Computed values

[ωB97M-V/SMD//B3LYP-D4 with no outer waters] [Ge(C₃H₄O₃)(OH)₂(H₂O)] in aqueous solution, trigonal bipyramidal, singlet, ligand bound by 1 alcohol O and 1 carboxyl O; ligand, in any protonation state: L-lactate: Wiberg bond order from Ge to the ligand's alcohol O = 0.71, Ge–O(carboxyl) Wiberg bond index = 0.51, lowest Ge–OH WBI = 0.76, highest Wiberg bond index (WBI) between Ge and a hydroxide ligand = 0.77, Wiberg bond index (WBI) of the Ge–water bond = 0.34
[rev-vdW-DF2//r2SCAN+rVV10] clean (0001) surface of ruthenium, reaction HfCp(NMe2)3 → C11H22HfN3* + H* (by C-H scission; HfCp(NMe2)3 = (cyclopentadienyl)tris(dimethylamido)hafnium) at a full inhibitor layer of bis(dimethylamino)dimethylsilane (bound by SiMe2(NMe2)2 → SiC6H17N2* + ½ H2; 1.9 per nm²), 1.57 nm² cell (remark: not checked against measurements; an unconfirmed saddle; the inhibitors move aside, over an unknown barrier): E_TS relative to the separated reactants = 0.58 eV, energy barrier with respect to the adsorbed state = 1.24 eV, inhibitor-induced shift in transition-state energy (inhibited minus uninhibited surface, each at its best site) = 2.91 eV
[LDA] perovskite (SrTiO₃)_4 containing 1 substitutional Si at Ti positions, stress-free, space group P4/m, pseudocubic axes a ≤ b ≤ c (remark: the same calculation in PBEsol on the r2SCAN+rVV10 structure missed its lab check): electronic dielectric constant along a = 5.75, electronic dielectric constant ε_∞ along b = 5.75, optical dielectric constant along the c axis = 5.71
[HSE06 on r2SCAN+rVV10 geometries] substitutional hafnium at the Zr site in the 180° polarization domain wall lying on (100) in Pca2_1 ZrO₂, with the tetragonal pattern kept and the polar layers in register, charge 0, defect at (0, 0, 0) of the non-polar parent's cell, one defect per 51 Å² of wall (remark: not checked against measurements; the fixed cell favours places midway through a step): binding energy of the defect to the domain wall, positive for attraction = -0.002 eV
[r2SCAN] hcp Ru(0001) / NiAl(110) (CsCl type) junction, listed from the bottom up, matched at 11:6 surface cells, strained by up to 1.7%, close-packed rows parallel (remark: an idealized interface): interlayer spacing between the lower Ru and the upper NiAl = 2.19 angstrom, minimum Ru–Al distance across the lower Ru/upper NiAl interface = 2.53 angstrom, minimum Ru–Ni distance across the lower Ru/upper NiAl interface = 2.55 angstrom
[PBEsol] single Ir adatom on bare Si0.5Ge0.5(100), with buckled dimers (p(2×2)), including any reaction with the surface (remark: the same calculation in r2SCAN+rVV10 missed its lab check; an atom lies within the surface; it reacts with the surface, and a lower structure may well be missing): adsorption energy relative to the isolated gas-phase atom (positive = exothermic) = 7.39 eV
[r2SCAN+rVV10] free-standing rutile (P42/mnm) TiO₂(001) slab with 10 cation layers, at +2% biaxial strain, bare (remark: not checked against measurements): average metal–oxygen bond distance for O bonded to 2 cations on the side with the lower vacuum level = 1.87 angstrom, average Bader charge Q_B of oxygen with 2 neighbouring cations at the face where the vacuum level is lower = -1.14 e, average metal–oxygen bond distance for O bonded to 3 cations on the side with the lower vacuum level = 1.97 angstrom, average Bader charge Q_B of oxygen with 3 neighbouring cations at the face where the vacuum level is lower = -1.13 e
[LAK on r2SCAN geometries] non-crystalline InGaZnO₄, In atom (neighbours O at 2.09, 2.10, 2.14, 2.15 and 2.20 Å; nearest metal In at 3.23 Å; 2.67 Å from the defect) at interstitial H (charge 0; as H on metal; nearest metals Zn at 1.9 Å, In at 2.7 Å, Ga at 2.9 Å, Ga at 3.2 Å and In at 3.2 Å) (remark: a learned potential made the glass; the structure isn't a minimum in HSE06; this form is never the stable one in HSE06): site-projected s spin magnetisation (PAW sphere) = -0.003 electrons, atomic p spin population (PAW sphere) = -0.002 electrons, spin-up minus spin-down d occupation in the atom's PAW sphere = 0.003 electrons
[PBEsol + a Boltzmann size-effect model] RhB (P63/mmc), averaged over orientations, single crystal with fully diffuse surfaces (remark: not checked against measurements; its bulk resistivity comes from a calculation that missed its lab check): ρ_film (5 nm, 295 K) = 24.1 micro-ohm cm, ρ_film (10 nm, 295 K) = 16.5 micro-ohm cm, ρ_film (20 nm, 295 K) = 12.2 micro-ohm cm, ρ_film (50 nm, 295 K) = 9.35 micro-ohm cm
[DD-PBE0 on HSE06 geometries] quartz (SiO₂) (P3₂21, #154), As_Si-Fᵢ pair, charge +1, spin 1/2, about C1 symmetry: summed spin population Σρ(As) = 0.00 electrons, summed spin population Σρ(F) = 0.58 electrons, summed spin population Σρ(O) = 0.44 electrons, summed spin population Σρ(Si) = -0.01 electrons
[rev-vdW-DF2 on r2SCAN+rVV10 geometries] amorphous Si₄₀O₇₀ (SiOₓ, x = 1.75), one H2 molecule (remark: not checked against measurements; the glass is a bond-switching model): gas permeation barrier, taken as the maximum insertion energy along the easiest path through the glass with respect to the free gas (median of 5 supercells) = 0.45 eV, diffusion energy barrier ΔE_diff (top of the easiest pathway through the glass, with the lowest-energy site as zero), median value for 5 cells = 0.60 eV
[r2SCAN+rVV10] H-terminated Ge(001)-(2×1) with a single Sb atom as the dimer partner of the first atom, reaction H* + H* → H2(g) (recombinative desorption) at neighbouring atoms of two dimers in one row (Ge-H and Ge-H), no H on Sb, 2.56 nm² cell: zero-point energy correction to the activation energy = -0.07 eV, ΔE_ZPE of the reaction, with the products at infinite separation = -0.14 eV
[HSE06 ΔSCF on r2SCAN+rVV10 geometries] Si(100)-(2×1) with one OH and one H coadsorbed on each dimer in a non-alternating arrangement along the row, O atom (in C2HF3O2; bonded to H and C) of reacted CF3COOH (inserted into a surface Si-Si bond), coverage 0.85 per nm² (remark: not checked against measurements; other products may be lower): XPS chemical shift of O 1s vs. O bonded to H and C in the free CF₃COOH molecule = -3.64 eV
[rev-vdW-DF2//r2SCAN+rVV10] silver (100) surface, bare before adsorption, with 6.0 × 10¹⁴ Br atoms/cm² adsorbed, removal of one surface atom as Ag(g), 1.33 nm² cell (remark: not checked against measurements; an upper bound): removal energy at the easiest site found, with any ligands taken from the surface = 3.13 eV
[HSE06+D3(BJ)//r2SCAN+rVV10] a 4-atom Ir cluster on hydroxylated α-Al2O3(0001), with 15.3 bridging OH per nm², unreacted with the surface (remark: the same calculation in r2SCAN+rVV10 missed its lab check; the flat form isn't level): energy of the heaped or upright form less the flat-lying form = -0.68 eV
[LDA] wurtzite AlN with Sc on 8.33% of the cation sites, (0001) film at 0% biaxial strain, one quasi-random Al44Sc4N48 cell, single domain (remark: not checked against measurements): effective thin-film piezoelectric coefficient d33,f (substrate-clamped, along the surface normal) = 6.05 pm/V
[HSE06] 4H-SiC, Cu_Si, on the hexagonal site of Si, net spin 2 μB at charge -1 and 1 μB at charge -2: total mass-weighted distortion ΔQ (-1/-2) = 0.76 amu^½ Å, largest single-atom relaxation between charge states -1 and -2 = 0.06 angstrom
[r2SCAN ΔSCF on r2SCAN+rVV10 geometries] clean NiSi(010) (Pnma setting, b the shortest axis), surface Ni atom (bonded to 4 Si, and to In of the adsorbate; level with the adsorbate-free surface's top heavy atom) beside reacted InCl3 (split into In (on Ni) and 3 × Cl (on Si)), coverage 0.89 per nm² (remark: its lab check passed, but had no case like this; the thin slab distorts; the surface is metastable, as it has a lower form; other products may be lower): Ni 2p3/2 chemical shift referenced to the substrate's own Ni 2p3/2 line = -0.54 eV, Ni 2p3/2 BE shift from the substrate line (initial-state part only) = -0.66 eV, Ni 2p3/2 final-state shift vs. the substrate line = 0.12 eV
[HSE06 on r2SCAN geometries] amorphous mixed oxide of indium, gallium and zinc in the atomic proportions 1:3:6, H atom (of a hydroxyl; nearest O at 0.970 and 2.25 Å; its O has Zn at 1.97 Å (which has 4 O), In at 2.14 Å (5 O)) at interstitial H (charge +1; as a hydroxyl; nearest metals Zn at 2.5 Å, Zn at 2.5 Å, In at 2.7 Å, Ga at 2.9 Å and Zn at 3.0 Å) (remark: such values missed their lab check, which had only other elements; a learned potential made the glass; the structure isn't a minimum in HSE06): electric quadrupole coupling constant C_Q of the ²H nucleus = 0.287 MHz, asymmetry parameter of the nuclear quadrupole interaction = 0.09
[HSE06] monoclinic (P21/c) Hf0.5Zr0.5O2 with Al on 12.5% of the cation sites, Si on 6.25% of the cation sites and compensating vacancies on 3.12% of the O sites, stress-free, one quasi-random Hf13Zr13Al4Si2O62 cell (remark: not checked against measurements): minimum pseudocubic lattice parameter = 5.083 angstrom, b_pc (a_pc ≤ b_pc ≤ c_pc) = 5.122 angstrom, length of the longest pseudocubic cell edge = 5.329 angstrom
[r2SCAN] added Al atom in a-Ta₂N, relaxed from the largest voids, mean over sites (remark: a learned potential made the glass): electrons lost by Al at its resting site (Bader analysis) = 1.17 e, V_Bader(Al) at the energy minimum = 9.5 Å³, magnetic moment of Al at its equilibrium site = 0.0 μ_B, d_NN of Al at its relaxed site = 1.99 angstrom
[rev-vdW-DF2 on r2SCAN+rVV10 geometries] one Sb atom on free-standing monolayer 1H-WSe2 with a vacancy of one W and three of its Se neighbours (cut from the upper face) (remark: the same calculation in r2SCAN+rVV10 missed its lab check): maximum binding energy over all sites, relative to the free atom (positive = bound) = 2.85 eV, relative energy of the permeation transition state (reference: isolated atom) = -1.71 eV, energy of the lowest-energy site referenced to the adatom on the pristine sheet = -2.56 eV, energy of the penetration transition state referenced to the adatom on the pristine sheet = -1.42 eV
[r2SCAN+rVV10] one Au atom on free-standing pristine monolayer 1H-MoS2, at 4% biaxial tension, where it lands, in a periodic sheet of 81 atoms: top filled electronic level, measured from the vacuum level on the side where the atom sits = -5.25 eV, LUMO energy relative to the vacuum level on the atom's side = -5.09 eV
[HSE06 on r2SCAN geometries] amorphous ternary oxide containing indium and gallium in a mole ratio of 1 to 2, O atom (bonded to 3 Ga; 2.57 Å from the defect) at an O vacancy (charge 0; the missing O was bonded to 4 Ga; nearest metals Ga at 1.8 Å, Ga at 2.1 Å, Ga at 2.3 Å, Ga at 2.3 Å and Ga at 3.2 Å) (remark: such values missed their lab check; a learned potential made the glass): ¹⁷O C_Q = 6.44 MHz
[rev-vdW-DF2] pristine (100) facet of Cu, ordered monolayer of the alkyne C10H18 (R-C≡CH → RCC* + ½ H2, R = octyl), 5.26 molecules per nm², 2 per cell: number of gauche defects in the chains = 0 per cell, mean number of adsorbate–substrate bonds = 5.5 per molecule, average C–Cu bond length (molecule–surface) = 2.13 angstrom
[scalar-relativistic r2SCAN] isolated neutral Mn–Tc atom pair, lowest electronic state found: energy spacing of the two most stable electronic configurations identified at an interatomic distance of 1.3 Å = 0.48 eV, energy spacing of the two most stable electronic configurations identified at an interatomic distance of 1.4 Å = 0.59 eV, energy spacing of the two most stable electronic configurations identified at an interatomic distance of 1.5 Å = 0.65 eV, energy spacing of the two most stable electronic configurations identified at an interatomic distance of 1.6 Å = 0.62 eV, energy spacing of the two most stable electronic configurations identified at an interatomic distance of 1.8 Å = 0.02 eV, energy spacing of the two most stable electronic configurations identified at an interatomic distance of 2 Å = 0.23 eV
[r2SCAN-D4//ωB97X-D3(BJ)] gas-phase dissociative electron attachment e⁻ + tBu-dad → (CH3)2CNCHCHNC(CH3)3⁻ + CH3, parent molecule: 1,4-di-tert-butyl-1,4-diazabutadiene (remark: not checked against measurements): thermodynamic threshold energy at 0 K = 1.19 eV
[r2SCAN+rVV10] Mo4 adsorbed on single-layer 1T-SnS₂ (remark: this method missed its lab check; reactions weren't searched for, so a lower one may exist): energy of the surface-bond-breaking configuration relative to the lowest-energy intact configuration = -4.98 eV
[PBEsol] HfO₂ (polar orthorhombic Pca2₁) doped with Lu on 18.8% of the cation sublattice and charge-balanced by vacancies on 4.69% of O sites, stress-free, one quasi-random Hf26Lu6O61 cell, uniform polarization reversal with the polar and spacer layers swapping roles (remark: the same calculation in r2SCAN+rVV10 missed its lab check; the polar phase is strongly distorted; a more distorted form of the stress-free polar phase is lower; real films switch at far lower fields): forward intrinsic coercive field (maximum-slope estimate from the switching path) = 9.5 MV/cm, intrinsic coercive field for backward switching, from the steepest slope of the energy path = 0.9 MV/cm
[r2SCAN-D4//ωB97X-D3(BJ)] gaseous RuF(CO)2, name: dicarbonylfluororuthenium (remark: not checked against measurements; a ground state's spin is unsure): adiabatic ionisation energy = 9.28 eV
[scalar-relativistic CCSD(T)] isolated neutral Ne–Ni atom pair, lowest electronic state found, head-on collision, by centre-of-mass energy (remark: not checked against measurements): minimum approach distance at an energy of 3 eV = 1.526 angstrom, minimum approach distance at an energy of 10 eV = 1.272 angstrom, minimum approach distance at an energy of 30 eV = 1.060 angstrom, minimum approach distance at an energy of 100 eV = 0.820 angstrom, minimum approach distance at an energy of 300 eV = 0.599 angstrom, minimum approach distance at an energy of 1000 eV = 0.4083 angstrom
[r2SCAN+rVV10] bare TiN(100) slab, reaction [C5H4N]* + Hf(NMe2)4 → NMe2* + [C5H4N]Hf(NMe2)3* (Hf(NMe2)4 = tetrakis(dimethylamido)hafnium) at a full inhibitor layer of pyridine (bound by pyridine → C5H4N* + ½ H2; 4.5 per nm²), less one molecule per cell,, 1.78 nm² cell (remark: not checked against measurements; from a constrained structure, not a true saddle; its electronic state is in doubt): energy barrier with respect to the adsorbed state = 3.22 eV